DFT results

formula, system, theory, remark, result
In vacancy near the interface of Al2O3 on In-terminated InP(001), "site 3.5 Å inside InP from interface 1, where the upper (001) face of InP, terminated by cations, meets Al2O3, with 4 P nearest neighbours", TASK, one site in one model; a metastable level in HSE06; the same calculation in HSE06 missed its lab check, "Et − Ev (-2/-3), InP 0.91 eV"
In replacing P near the interface between pseudomorphic In0.5Ga0.5As and the InP(001) substrate, "2.1 Å deep in InP, measured from interface 1, 4-fold coordinated by In", DFT-HSE06, one site in one model; one charge is only metastable; this method missed its lab check, "Et − Ev (-1/-2), InP 1.35 eV; depth of the (-1/-2) level below the InP conduction band minimum -0.03 eV"